DFT results

Compound; Space group; Case; Functional; Remark; Result; experiment
zinc oxide (ZnO); F4̄3m; -; r2SCAN meta-GGA; -; "cell length a 4.564 Å; ρ_calc 5.686 g/cc; ⟨d_NN⟩ 1.976 Å; shortest O nearest-neighbour distance 1.976 Å; maximum first-shell bond length around oxygen 1.976 Å"; "a = 4.47 Å (zinc-blende); ZnO (hexagonal (6mm), P63mc): density 5.68 g/cm³ (single crystal)"
AlB2-type manganese diboride; P6/mmm; uniaxial strain ∥ [11̄00]: +0.75%; DFT-LDA; -; "electronic density of states near the Fermi level (within about 0.4 eV) 0.307 states/eV per atom; maximum spin magnetic moment on a single atom 2.191 μB"; unstrained MnB2 (P6/mmm): ordered moment 2.6 μB (for Mn, 77 K)
Sn₂SiSe₆; R3̄; -; DFT-LDA; doubtful: it includes the strain energy of another functional's geometry; ΔE_f -0.32 eV/atom; -
La₂Co₅PtAl₄; Cmmm; -; DFT (PBEsol); -; net magnetic moment μ 0.03 μ_B/atom; -